Simulation summary

* MgMnW2O8 (P2), spins 120° spiral: hybrid DFT (HSE06) largest spin moment on one atom 4.512 μB, energy relative to the parallel start -4.697 meV per Mn atom